Within DFT-LDA, In2Ga2N3Sb in No. 160 (at 8 GPa) is found to have a DOS within ~0.2 eV of EF of 0.185 states/eV per atom.
Hf2MoIn in No. 123 was studied in r²SCAN, where its DOS within ~0.2 eV of EF equals 0.509 states/eV per atom, its mean Fermi speed equals 4.447 10⁵ m/s, its Drude ħω_p (rms average over x, y and z) equals 3.980 eV, its unscreened plasma energy in the basal plane equals 4.119 eV, its c-axis Drude plasma frequency equals 3.686 eV and its product of resistivity and electron mean free path, averaged over directions equals 16.34 10⁻¹⁶ Ω m².
Within r²SCAN, NiPd5Ag2 in No. 10 (on the lattice of Pd5PtAg2) is found to have a DOS within ~0.2 eV of EF of 0.775 states/eV per atom, a spin polarization P close to the Fermi level of -41.90 % and a largest atomic spin magnetic moment of 1.288 μ_B.
Al4NAs3 in No. 25 was studied in SOGGA, where its DOS within ~0.2 eV of EF equals 0.053 states/eV per atom.
Within MN15-L, VWN in No. 157 is found to have a DOS within ~0.2 eV of EF of 0.654 states/eV per atom.
Pd2Zn3 in No. 164 was studied in r²SCAN, where its DOS within ~0.2 eV of EF equals 0.348 states/eV per atom.
Within r²SCAN, scandium disilicide in No. 63 (on the lattice of ScGe2) is found to have a DOS within ~0.2 eV of EF of 0.388 states/eV per atom.
VTa3CN3 in P3m1 was studied in HSE, where its DOS within ~0.2 eV of EF equals 0.284 states/eV per atom.
Zr2N2Te in No. 194 was studied in HSE, where its DOS within ~0.2 eV of EF equals 0.052 states/eV per atom, its Voigt–Reuss–Hill shear modulus equals 70.59 GPa, its Young's modulus (Voigt–Reuss–Hill average) equals 182.4 GPa, its elastic modulus C11 equals 241.5 GPa, its elastic modulus C12 equals 121.8 GPa and its elastic modulus C13 equals 87.74 GPa.
Within WC, ZnNi2Ga in No. 123 is found to have a DOS within ~0.2 eV of EF of 0.546 states/eV per atom and a mean Fermi speed of 4.686 10⁵ m/s.
Within GGA-PBEsol, CaPdCuGe2 in No. 119 is found to have a DOS within ~0.2 eV of EF of 0.453 states/eV per atom, a Voigt–Reuss–Hill shear modulus of 33.36 GPa, a Young's modulus (Voigt–Reuss–Hill average) of 89.47 GPa, an elastic modulus C11 of 145.8 GPa, an elastic modulus C12 of 43.90 GPa and an elastic modulus C13 of 80.76 GPa.
Within rev-vdW-DF2, Au2SiSb in R3m (on the lattice of Au2GaSb) is found to have a DOS within ~0.2 eV of EF of 0.475 states/eV per atom and a mean Fermi speed of 8.430 10⁵ m/s.